Computed values

Q: What does r²SCAN give for a neutral rhodium vacancy defect (Vac_Rh) in Al₃NiPtRh (P4mm) (24-atom host supercell, chemical potentials taken from the elemental phases) (remark: doubtful)?
A: The E_form is 2.28 eV.